Computed values

Task: estimate the RPBE ΔSCF on r²SCAN+rVV10 geometries result for a surface W atom (bonded to 10 W, and to C and Cu of the adsorbate; level with the adsorbate-free surface's top heavy atom) beside the adsorbed product of the step Cu(acac)2 → Cu(acac)* + acac* on bare W(110) (coverage 0.88 per nm²) (remark: its lab check passed, but had no case like this; the product may have lower forms).
Answer: binding energy of the W 4f7/2 photoemission line (zero at the Fermi level, calibrated using one measured line) 31.20 eV and W 4f7/2 binding energy shift relative to the substrate peak -0.19 eV